First-principles data

GeSi₂ [P3̄m1], +3.6% biaxial strain in the (0001) plane, other dimensions held by GFN1-xTB (tight binding) => E_strain 30.67 meV per atom, average in-plane stress (σxx + σyy)/2 (tensile > 0) 5.272 GPa
Ge4S2SeTe [Cm], +3% uniaxial strain along [001], other dimensions held by DFT-PBEsol => theoretical energy gap 0.23 eV
GdLuO3 [P3m1] by DFT-PBEsol => max. atomic spin moment ms 6.772 μ_B
BiSbTe₃, 2D form by DFT (LDA) => E_vac − E_VBM 5.33 eV